DFT results

orthorhombic TiClI₂ (Cmcm), neutral I vacancy defect, 32-atom cell by vdW-DF2 (remark: doubtful: the moment doesn't fit the electron count, so bands are partly filled on this k-mesh) => calculated energy of the lowest unoccupied state relative to the highest occupied state 0.000 eV
monoclinic palladium selenide (PdSe₂) (P2₁/c), Co incorporated on the Pd sublattice, 1 in 12 by HSE06 hybrid DFT => calculated energy of the lowest unoccupied state relative to the highest occupied state 0.000 eV
tetragonal In₅NAs₄ (I4̄) by HSE06 hybrid DFT => calculated energy of the lowest unoccupied state relative to the highest occupied state 0.118 eV
orthorhombic Sn₂Si₂CGe₃ (Cmm2) by r2SCAN meta-GGA => calculated energy of the lowest unoccupied state relative to the highest occupied state 0.000 eV
tetragonal WBaO₄, Ru incorporated on the W sublattice, 1 in 4 by DD-RSH-CAM => calculated energy of the lowest unoccupied state relative to the highest occupied state 5.166 eV, net spin magnetic moment per cell 2 μB, largest on-site spin moment 1.091 μB
trigonal Ga₂BP₃ (P3m1), neutral B vacancy defect (site 1 of 2), 48-atom cell by HSE06 hybrid DFT => calculated energy of the lowest unoccupied state relative to the highest occupied state 0.000 eV, largest on-site spin moment 0.137 μB
orthorhombic magnesium scandium tantalum oxide (MgScTaO₅) (Amm2), N incorporated on the O sublattice (site 2 of 6), 1 in 30 by DD-PBE0 => calculated energy of the lowest unoccupied state relative to the highest occupied state 3.126 eV, net spin magnetic moment per cell 1 μB, largest on-site spin moment 0.662 μB
rhombohedral manganese chromium aluminum selenide (Mn₂Cr₃AlSe₈) (R3̄m) by DFT (PBEsol) => calculated energy of the lowest unoccupied state relative to the highest occupied state 0.000 eV